Simulation summary

Within rSCAN, Sn2Cu2AuAg3 (Amm2) is found to have a density of states within about 0.2 eV of the Fermi level of 0.262 states/eV per atom.
WVS2Se2 (P3m1) (+3% biaxial strain in the (0001) plane, other dimensions held) was studied in LDA, where its density of states within about 0.2 eV of the Fermi level equals 0.419 states/eV per atom, its spin polarisation near the Fermi level equals -35.71 % and its largest spin moment on one atom equals 0.560 μB.
Within WC, Ni6FeMn (P4/mmm) is found to have a density of states within about 0.2 eV of the Fermi level of 0.739 states/eV per atom, a spin polarisation near the Fermi level of -37.27 % and a largest spin moment on one atom of 3.286 μB.
Within r²SCAN, triiron silicide (Fe3Si) (Pm-3m) is found to have a density of states within about 0.2 eV of the Fermi level of 0.486 states/eV per atom, a mean Fermi velocity of 4.740 10⁵ m/s, a spin polarisation near the Fermi level of -1.15 % and a largest spin moment on one atom of 2.605 μB. In the lab, Fe3Si (D0_3 (AlFe3 type), Fm-3m) shows an ordered moment of 2.2 μB (for Fe, 0 K, C site).
Ni2PtPd (P4mm) (on the lattice of CoPtNi2) was studied in GGA-PBE, where its density of states within about 0.2 eV of the Fermi level equals 1.321 states/eV per atom, its mean Fermi velocity equals 2.824 10⁵ m/s, its spin polarisation near the Fermi level equals -48.82 %, its largest spin moment on one atom equals 0.723 μB, its Drude plasma energy (mean over directions) equals 6.248 eV and its Drude plasma energy (in the basal plane) equals 6.606 eV.
Within GFN1-xTB (tight binding), SnSi3Ge4 (Cm) (-0.75% biaxial strain in the (100) plane) is found to have a density of states within about 0.2 eV of the Fermi level of 0.073 states/eV per atom.
GeSn5 (P3m1) (-3% uniaxial strain along [0001]) was studied in RPBE, where its density of states within about 0.2 eV of the Fermi level equals 0.094 states/eV per atom, its energy relative to the unstrained cell equals 6.809 meV/atom and its uniaxial stress, positive in tension equals -2.013 GPa.
Within GGA-PBEsol, VZrN2 (P-6m2) is found to have a density of states within about 0.2 eV of the Fermi level of 0.484 states/eV per atom.
PtAu2 (P63/mmc) was studied in GGA-PBEsol, where its density of states within about 0.2 eV of the Fermi level equals 0.503 states/eV per atom.
FePd (R-3m) (on the lattice of NiFe) was studied in r²SCAN, where its density of states within about 0.2 eV of the Fermi level equals 0.481 states/eV per atom, its mean Fermi velocity equals 5.952 10⁵ m/s, its spin polarisation near the Fermi level equals -53.93 % and its largest spin moment on one atom equals 2.798 μB. Experimentally, unstrained FePd (CuAuI type, P4/mmm) has an ordered moment of 2.85 μB (for Fe).
Re2Se3Te (P3m1) was studied in r²SCAN, where its density of states within about 0.2 eV of the Fermi level equals 0.632 states/eV per atom, its spin polarisation near the Fermi level equals 36.66 % and its largest spin moment on one atom equals 0.693 μB.
W2MoN3 (P-6m2) was studied in GGA-PBE, where its density of states within about 0.2 eV of the Fermi level equals 0.550 states/eV per atom, its Drude plasma energy (mean over directions) equals 6.715 eV, its Drude plasma energy (in the basal plane) equals 6.840 eV, its Drude plasma energy (along c) equals 6.459 eV, its resistivity times mean free path, ρλ (mean over directions) equals 6.495 10⁻¹⁶ Ω m² and its resistivity times mean free path, ρλ (in the basal plane) equals 6.192 10⁻¹⁶ Ω m².
platinum monoboride (PtB) (P63/mmc) was studied in LDA, where its density of states within about 0.2 eV of the Fermi level equals 0.477 states/eV per atom and its mean Fermi velocity equals 5.526 10⁵ m/s.
Within revPBE, BiAs (F-43m) is found to have a density of states within about 0.2 eV of the Fermi level of 0.443 states/eV per atom and an energy relative to the R3m structure of 202.1 meV/atom.
WTa3C4 (R-3m) was studied in WC, where its density of states within about 0.2 eV of the Fermi level equals 0.339 states/eV per atom.
Within GGA-PBE, Sn3Ge3Si4 (Imm2) (+1.5% uniaxial strain along [010], other dimensions held) is found to have a density of states within about 0.2 eV of the Fermi level of 0.105 states/eV per atom, an energy relative to the unstrained cell of 1.782 meV/atom and a uniaxial stress, positive in tension of 1.506 GPa.